Calculations on CrRh6B3 [Cm] with DFT-PBE yield a formation energy from the elements of -0.27 eV per atom. Calculations on Co6NiPt [No. 123] with SevenNet-0 (machine-learned potential) yield an atomic volume of 11.5 A^3/atom.